Computed values

Calculations on GeO2 (space group I-4m2) (-1% biaxial strain in the (100) plane) with GGA-PBE yield a lattice constant c of 5.068 Å, a density of 3.299 g/cm³, a mean distance to the nearest neighbour of 1.779 Å, a shortest distance from O to its first shell of neighbours of 1.777 Å, a longest distance from O to its first shell of neighbours of 1.786 Å and a strain normal to the (100) plane of 0.817 %. In experiments on unstrained GeO2 (α), the density is 6.239 g/cm³. Calculations on InAl2Sb3 (space group Imm2) (same cell size and shape as InGa2Sb3) with GGA-PBE yield a calculated smallest direct gap of 0.597 eV. Calculations on scacchite (MnCl2) (space group R-3m) with rev-vdW-DF2 (remark: not the ground state) yield a volume of 22.4 Å³/atom. With GGA-PBE, we obtain for CuGaAsCl (space group I2_12_12_1) ((100) plane strained biaxially by -0.8%) a longest distance from Ga to its first shell of neighbours of 2.626 Å and a strain normal to the (100) plane of 0.747 %. With GGA-PBEsol, we obtain for an ultrathin sheet of GeSc2SeTe3 a formation energy of -0.96 eV/atom. Calculations on InGaSeTe (space group P6_3mc) with optB88-vdW (remark: doubtful: it includes the strain energy of another functional's geometry) yield a formation energy of -0.39 eV/atom. Calculations on Sr2AlNbO6 (space group P4/mmm) (on the lattice of Sr2ScNbO6) with GGA-PBEsol (remark: doubtful) yield an electron effective mass of 0.42 m_e. With Stillinger-Weber (force field), we obtain for Cd4SSe2Te (space group P3m1) ((0001) plane strained biaxially by +1%) an energy relative to the unstrained cell of 1.823 meV/atom and a mean in-plane stress, positive in tension of 1.006 GPa. With PBE+D3(BJ), we obtain for In8TeSSe6 (space group R3m) ((0001) plane strained biaxially by -2%) (remark: without LO-TO splitting) a highest zone-center phonon of 271 cm-1. With GGA-PBE, we obtain for Pb2CuWO6 (space group I4/m) (remark: doubtful: it includes the strain energy of another functional's geometry) a formation energy of -1.39 eV/atom. Calculations on LiCo3C (space group Pm-3m) (FM state) with MS2 (remark: doubtful) yield a formation energy of 0.08 eV/atom. With LDA, we obtain for B2Al5As5Sb2 (space group R3m) an electron effective mass of 0.38 m_e. Calculations on Ti4Si3Ge (space group P2/m) with PET-MAD-S 1.6 (machine-learned potential) yield a volume of 14.9 Å³/atom. Calculations on Nb2Ta3Ru3 (space group R-3m) with GGA-PBE yield a density of states within about 0.2 eV of the Fermi level of 0.976 states/eV per atom. Calculations on Cd5MgS3Se3 (space group P3m1) with MACE-MPA-0 (machine-learned potential) yield a shear modulus (Hill average) of 14.20 GPa, a Young's modulus (Hill average) of 38.55 GPa, an elastic constant C11 of 69.89 GPa, an elastic constant C12 of 35.78 GPa, an elastic constant C13 of 30.00 GPa and an elastic constant C33 of 74.64 GPa. Calculations on RuMo (space group R-3m) with GGA-PBE yield a formation energy of 0.13 eV/atom. With MEAM (force field), we obtain for MnFe2Co (space group Pmmm) (uniaxially strained by -0.75% along [100]) an energy relative to the unstrained cell of 0.195 meV/atom and a uniaxial stress, positive in tension of -0.726 GPa. With rigid-ion Morse (force field), we obtain for Ba3ZrTi2O9 (space group Amm2) ((100) plane strained biaxially by +3%) a volume of 14.0 Å³/atom. Calculations on Sn4Se5S3 (space group Cm) (uniaxially strained by +1% along [100]) with GGA-PBE yield a volume of 26.9 Å³/atom. Calculations on Sn3SiC2 (space group P3m1) with LDA yield a volume of 18.4 Å³/atom. Calculations on CoNi3Si8 (space group Pmmm) (uniaxially strained by +2.4% along [001]) with MACE-MPA-0 (machine-learned potential) yield a volume of 13.4 Å³/atom. Calculations on W4Mo3 (space group Fmmm) ((001) plane strained biaxially by +0.5%) with GGA-PBEsol yield a longest distance from Mo to its first shell of neighbours of 2.742 Å and a strain normal to the (001) plane of -0.419 %. Calculations on BaCaLuAsO6 (space group P4_2/mmc) with MACE-MPA-0 (machine-learned potential) yield a volume of 13.1 Å³/atom. Calculations on ZnO (space group P42/mnm) with PBE+D3 (remark: doubtful: it includes the strain energy of another functional's geometry) yield an energy relative to the wurtzite structure of 30.28 meV/atom.